DFT results

Within DFT (PBEsol), Mn substituting for Co in Fe3Co4Al (space group P4/mmm) (1 in 16) is found to have an energy of substitution of 0.5 eV.
Within DFT (r2SCAN), the (001) face of monoclinic platinum nickel silicide (PtNi3Si4) (space group P2_1/m, no. 11) (11.3 Å thin film) is found to have a WF of 4.6 eV.
The (100) face of monoclinic tin selenide (SnSe3) (space group P2_1/m, no. 11) (5.6 Å thin film) was studied in MS1, where its ionization potential (IP) equals 4.9 eV.
a (010)-oriented orthorhombic Al3CuSc2YGe2 surface (space group Amm2, no. 38) (5.9 Å thin film) was studied in DFT (PBEsol), where its surface energy equals 1.4 J m⁻².
Within DFT (r2SCAN), a neutral Ag-site vacancy in monoclinic yttrium silver sulfide (YAgS2) (space group C2/m, no. 12) (32 atoms per supercell, pure elements as reference) is found to have a ΔE_f of 1.2 eV.
Within DFT (r2SCAN), a neutral Mo vacancy in W3Mo3Al2 (space group R32) (32-atom cell, from the pure elements) is found to have a ΔE_f of 3.8 eV.
Within BEEF-vdW, a (010)-oriented monoclinic intermetallic Al2Cu surface (space group P2_1/m, no. 11) (8.4 Å thin film) (remark: doubtful: it includes the strain energy of another functional's geometry) is found to have a surface energy of 1.1 J m⁻².
monoclinic Ta2ScYN4O2 (space group Cm, no. 8) was studied in DFT (PBEsol), where its mean interatomic distance between yttrium and its 5 nearest neighbouring atoms equals 2.341 Å and its mean interatomic distance between scandium and its 5 nearest neighbouring atoms equals 2.195 Å.